When monoclinic ordered BaScCuTe₁.₅Se₁.₅ (Cm, No. 8) is calculated with B3PW91 (remark: doubtful: it includes the strain energy of another functional's geometry), the alloy formation enthalpy from the Cmcm parent compounds BaScCuTe₃ and BaScCuSe₃ is 23.06 meV atom⁻¹.